Computed values

Formula; Space group; Method; Remark; E_mix (ref. BaNiGe2 and BaNiSi2, both Cmcm) [meV/atom]
monoclinic Ni2Ba2Si3Ge; #6; N12; doubtful: it includes the strain energy of another functional's geometry; -10.29